Computed values

At the PBEsol level, PdTiBa2O6 (space group Fm-3m, no. 225) (remark: doubtful) shows a mean clamped-ion dielectric constant of 10.54 and a long-wavelength index of refraction (isotropic average) of 3.246.
According to GAM, RbSnInF6 (space group P1) has a mean clamped-ion dielectric constant of 2.466 and a long-wavelength index of refraction (isotropic average) of 1.570.